Calculated properties

[r²SCAN+DMFT at 600 K with no U on the anions] tetragonal Ti5N4 (I4/m, tetragonal), double counting: following, bands: r2scan, kelvin: 600, wavelength: 5000: energy gap of the paramagnetic phase in the DMFT optical-response calculation = 0.0 eV, DMFT reflectance at 5000 nm = 89 %, DMFT absorption coefficient at 5000 nm = 33.9 per μm, DMFT optical spectral weight below 0.5 eV relative to band theory = 97 %, DMFT solar absorptance of a flat surface = 35.6 %, DMFT-calculated visible light transmission (VLT) through a 10 nm metal layer = 30 %